At the LAK on r²SCAN geometries level, an O atom (bonded to 1 Ga and 2 Zn; 1.85 Å from the defect) at interstitial H (charge +1; as a hydroxyl; nearest metals Ga at 2.3 Å, Ga at 2.4 Å, Zn at 2.6 Å, Zn at 2.6 Å and Ga at 2.9 Å) in InGaZnO4 in the amorphous state (remark: such values missed their lab check; a learned potential made the glass) shows a ¹⁷O quadrupolar coupling constant C_Q of -4.49 MHz.